Calculated properties

otherwise clean GaP(110), reaction PHC(CH3)3* → PH* + H* + CH2C(CH3)2(g) (β-hydride elimination; the group's β H atom goes to a surface P atom that is bonded to its site) at two bonded surface atoms (Ga-PHC(CH3)3 and P-H), 1.25 nm² cell | r2SCAN+rVV10 | interatomic distance of the newly created H-P bond in the reaction product: 1.42 angstrom